Calculated properties

CaCdSn2 (Amm2) / DFT (PBE) / N(E) within ~0.2 eV of E_F: 0.391 states/eV per atom / mean Fermi speed: 6.859 10⁵ m/s